compound & space group & case & theory & work function φ [eV] \\
\hline
trigonal In₃Ir₂ (0001) surface & P-3m1, trigonal & 22.0 Å film & HISS & 4.3 \\